Calculated properties

compound	space group	system	theory	remark	result
PbTaS2	P63/mmc	r2SCAN structure	GGA-PBEsol	-	ρ₀λ product along a (constant mean free path approximation) 16.3 ×10⁻¹⁶ Ω m²; ρλ along the c axis at constant λ 47.9 ×10⁻¹⁶ Ω m²; product of bulk resistivity and electron mean free path ρ0λ (constant λ, conductivity averaged over directions) 20.9 ×10⁻¹⁶ Ω m²
orthorhombic TiPdGe	Pnma, No. 62	r2SCAN structure, axes b < a < c	HSE	its Fermi surface is small, so slight doping could change this greatly; this method found a gap on its coarse mesh, which may be false	ρ₀λ product along a (constant mean free path approximation) 363 ×10⁻¹⁶ Ω m²; product of bulk resistivity and electron mean free path for current along b, with constant mean free path 168 ×10⁻¹⁶ Ω m²; ρλ along the c axis at constant λ 259 ×10⁻¹⁶ Ω m²; product of bulk resistivity and electron mean free path ρ0λ (constant λ, conductivity averaged over directions) 239 ×10⁻¹⁶ Ω m²
ZrCo6Ge6	P6/mmm	r2SCAN structure	r2SCAN+SOC	-	ρ₀λ product along a (constant mean free path approximation) 31.8 ×10⁻¹⁶ Ω m²; ρλ along the c axis at constant λ 7.60 ×10⁻¹⁶ Ω m²; product of bulk resistivity and electron mean free path ρ0λ (constant λ, conductivity averaged over directions) 15.4 ×10⁻¹⁶ Ω m²
hexagonal NbReSi	P-62m, No. 189	r2SCAN structure	HSE	-	ρ₀λ product along a (constant mean free path approximation) 31.8 ×10⁻¹⁶ Ω m²; ρλ along the c axis at constant λ 11.0 ×10⁻¹⁶ Ω m²; product of bulk resistivity and electron mean free path ρ0λ (constant λ, conductivity averaged over directions) 19.5 ×10⁻¹⁶ Ω m²
tetragonal CaCu₂Ge₂	I4/mmm, No. 139	-	LAK	not checked against measurements	ρ₀λ product along a (constant mean free path approximation) 14.6 ×10⁻¹⁶ Ω m²; ρλ along the c axis at constant λ 9.89 ×10⁻¹⁶ Ω m²; product of bulk resistivity and electron mean free path, averaged over current directions, with constant mean free path 12.6 ×10⁻¹⁶ Ω m²
cubic LiPd₂Sn	Fm-3m, No. 225	-	GGA-PBEsol	not checked against measurements; the phonons aren't converged; the lattice has imaginary phonons at 295 K in one or more functionals	ρ₀ × λ, isotropic constant electron mean free path 8.17 ×10⁻¹⁶ Ω m²
cubic Li₂PdIn	F-43m, No. 216	r2SCAN structure	LAK	-	ρ₀ × λ, isotropic constant electron mean free path 8.93 ×10⁻¹⁶ Ω m²
orthorhombic Y₃ReB₇	Cmcm, No. 63	r2SCAN structure, axes a < c < b	LAK	-	ρ₀λ product along a (constant mean free path approximation) 24.9 ×10⁻¹⁶ Ω m²; product of bulk resistivity and electron mean free path for current along b, with constant mean free path 47.0 ×10⁻¹⁶ Ω m²; ρλ along the c axis at constant λ 50.2 ×10⁻¹⁶ Ω m²; product of bulk resistivity and electron mean free path ρ0λ (constant λ, conductivity averaged over directions) 36.8 ×10⁻¹⁶ Ω m²
CaCu5-type LaCu₅	-	-	r²SCAN	not checked against measurements; the phonons aren't converged	ρ₀λ product along a (constant mean free path approximation) 13.6 ×10⁻¹⁶ Ω m²; ρλ along the c axis at constant λ 6.64 ×10⁻¹⁶ Ω m²; product of bulk resistivity and electron mean free path, averaged over current directions, with constant mean free path 10.1 ×10⁻¹⁶ Ω m²
Lu5Ge3C	P63/mcm	r2SCAN structure	LAK	-	ρ₀λ product along a (constant mean free path approximation) 53.6 ×10⁻¹⁶ Ω m²; ρλ along the c axis at constant λ 14.0 ×10⁻¹⁶ Ω m²; product of bulk resistivity and electron mean free path ρ0λ (constant λ, conductivity averaged over directions) 27.6 ×10⁻¹⁶ Ω m²
fcc Rh	-	r2SCAN structure	LAK	-	ρ₀ × λ, isotropic constant electron mean free path 3.20 ×10⁻¹⁶ Ω m²
tetragonal TiPt₈	I4/mmm, No. 139	r2SCAN structure	LAK	-	ρ₀λ product along a (constant mean free path approximation) 7.94 ×10⁻¹⁶ Ω m²; ρλ along the c axis at constant λ 7.07 ×10⁻¹⁶ Ω m²; product of bulk resistivity and electron mean free path ρ0λ (constant λ, conductivity averaged over directions) 7.62 ×10⁻¹⁶ Ω m²
tetragonal Ti₂ReB₂	P4/mbm, No. 127	r2SCAN structure	HSE	-	ρ₀λ product along a (constant mean free path approximation) 31.6 ×10⁻¹⁶ Ω m²; ρλ along the c axis at constant λ 11.2 ×10⁻¹⁶ Ω m²; product of bulk resistivity and electron mean free path ρ0λ (constant λ, conductivity averaged over directions) 19.7 ×10⁻¹⁶ Ω m²
hcp Zn	P6₃/mmc, No. 194	-	TASK	not checked against measurements	ρ₀λ product along a (constant mean free path approximation) 10.7 ×10⁻¹⁶ Ω m²; ρλ along the c axis at constant λ 8.08 ×10⁻¹⁶ Ω m²; product of bulk resistivity and electron mean free path, averaged over current directions, with constant mean free path 9.65 ×10⁻¹⁶ Ω m²
C54-TiSi₂	-	with a the shortest axis and c the longest	RPBE	not checked against measurements	ρ₀λ product along a (constant mean free path approximation) 10.9 ×10⁻¹⁶ Ω m²; product of bulk resistivity and electron mean free path for current along b, with constant mean free path 12.3 ×10⁻¹⁶ Ω m²; ρλ along the c axis at constant λ 14.1 ×10⁻¹⁶ Ω m²; product of bulk resistivity and electron mean free path, averaged over current directions, with constant mean free path 12.3 ×10⁻¹⁶ Ω m²
monoclinic Ca₅Au₄	P2₁/c, No. 14	r2SCAN structure, axes c < a < b	HSE	-	product of bulk resistivity and electron mean free path ρ0λ (constant λ, conductivity averaged over directions) 24.5 ×10⁻¹⁶ Ω m²
C15 Al2Sc	Fd-3m	-	HSE	not checked against measurements	ρ₀ × λ, isotropic constant electron mean free path 14.0 ×10⁻¹⁶ Ω m²
hexagonal YCuIn	P-62m, No. 189	r2SCAN structure	r2SCAN+SOC	-	ρ₀λ product along a (constant mean free path approximation) 38.5 ×10⁻¹⁶ Ω m²; ρλ along the c axis at constant λ 9.88 ×10⁻¹⁶ Ω m²; product of bulk resistivity and electron mean free path ρ0λ (constant λ, conductivity averaged over directions) 19.6 ×10⁻¹⁶ Ω m²
tetragonal SrIrGe₃	I4mm, No. 107	r2SCAN structure	LAK	-	ρ₀λ product along a (constant mean free path approximation) 24.3 ×10⁻¹⁶ Ω m²; ρλ along the c axis at constant λ 14.1 ×10⁻¹⁶ Ω m²; product of bulk resistivity and electron mean free path ρ0λ (constant λ, conductivity averaged over directions) 19.6 ×10⁻¹⁶ Ω m²
CuAl2-type Zr₂Rh	-	r2SCAN structure	LAK	the lattice has imaginary phonons at 295 K in one or more functionals	ρ₀λ product along a (constant mean free path approximation) 10.1 ×10⁻¹⁶ Ω m²; ρλ along the c axis at constant λ 13.2 ×10⁻¹⁶ Ω m²; product of bulk resistivity and electron mean free path ρ0λ (constant λ, conductivity averaged over directions) 10.9 ×10⁻¹⁶ Ω m²
filled beta-Mn-type Mo₃Pd₂N	-	r2SCAN structure	GGA-PBEsol	-	ρ₀ × λ, isotropic constant electron mean free path 50.8 ×10⁻¹⁶ Ω m²
tetragonal RuSn₂	I4/mcm, No. 140	r2SCAN structure	LAK	-	ρ₀λ product along a (constant mean free path approximation) 10.1 ×10⁻¹⁶ Ω m²; ρλ along the c axis at constant λ 13.2 ×10⁻¹⁶ Ω m²; product of bulk resistivity and electron mean free path ρ0λ (constant λ, conductivity averaged over directions) 11.0 ×10⁻¹⁶ Ω m²
orthorhombic NbRh	Pmma, No. 51	r2SCAN structure, axes b < c < a	r2SCAN+SOC	-	ρ₀λ product along a (constant mean free path approximation) 12.1 ×10⁻¹⁶ Ω m²; product of bulk resistivity and electron mean free path for current along b, with constant mean free path 6.66 ×10⁻¹⁶ Ω m²; ρλ along the c axis at constant λ 7.58 ×10⁻¹⁶ Ω m²; product of bulk resistivity and electron mean free path ρ0λ (constant λ, conductivity averaged over directions) 8.22 ×10⁻¹⁶ Ω m²
Sr3Ir4Sn4	I-43m	r2SCAN structure	HSE	-	ρ₀ × λ, isotropic constant electron mean free path 29.5 ×10⁻¹⁶ Ω m²
LiPd2Tl	I4/mmm	r2SCAN structure	r²SCAN	-	ρ₀λ product along a (constant mean free path approximation) 17.5 ×10⁻¹⁶ Ω m²; ρλ along the c axis at constant λ 7.74 ×10⁻¹⁶ Ω m²; product of bulk resistivity and electron mean free path ρ0λ (constant λ, conductivity averaged over directions) 12.3 ×10⁻¹⁶ Ω m²
Ca3Ni4Ga4	I-43m	r2SCAN structure	HSE	-	ρ₀ × λ, isotropic constant electron mean free path 22.9 ×10⁻¹⁶ Ω m²
hexagonal Zr₅Sn₃S	P6₃/mcm, No. 193	r2SCAN structure	HSE	-	ρ₀λ product along a (constant mean free path approximation) 44.1 ×10⁻¹⁶ Ω m²; ρλ along the c axis at constant λ 19.0 ×10⁻¹⁶ Ω m²; product of bulk resistivity and electron mean free path ρ0λ (constant λ, conductivity averaged over directions) 30.7 ×10⁻¹⁶ Ω m²
tetragonal Na₃Hg₂	P4₂/mnm, No. 136	r2SCAN structure	HSE	-	ρ₀λ product along a (constant mean free path approximation) 36.2 ×10⁻¹⁶ Ω m²; ρλ along the c axis at constant λ 17.2 ×10⁻¹⁶ Ω m²; product of bulk resistivity and electron mean free path ρ0λ (constant λ, conductivity averaged over directions) 26.4 ×10⁻¹⁶ Ω m²
Lu5Ir2	C2/c	r2SCAN structure, axes b < c < a	LAK	-	product of bulk resistivity and electron mean free path ρ0λ (constant λ, conductivity averaged over directions) 32.7 ×10⁻¹⁶ Ω m²
tetragonal Zr₂Ni₂Sn	P4/mbm, No. 127	-	RPBE	not checked against measurements; the phonons aren't converged; the lattice has imaginary phonons at 295 K in one or more functionals	ρ₀λ product along a (constant mean free path approximation) 32.7 ×10⁻¹⁶ Ω m²; ρλ along the c axis at constant λ 8.44 ×10⁻¹⁶ Ω m²; product of bulk resistivity and electron mean free path, averaged over current directions, with constant mean free path 16.7 ×10⁻¹⁶ Ω m²
C15 RbBi₂	-	r2SCAN structure	LAK	without dispersion, so weakly bound layers or chains may lie too far apart	ρ₀ × λ, isotropic constant electron mean free path 14.5 ×10⁻¹⁶ Ω m²
tetragonal BaRhGe₃	I4mm, No. 107	r2SCAN structure	r²SCAN	-	ρ₀λ product along a (constant mean free path approximation) 22.3 ×10⁻¹⁶ Ω m²; ρλ along the c axis at constant λ 16.7 ×10⁻¹⁶ Ω m²; product of bulk resistivity and electron mean free path ρ0λ (constant λ, conductivity averaged over directions) 20.1 ×10⁻¹⁶ Ω m²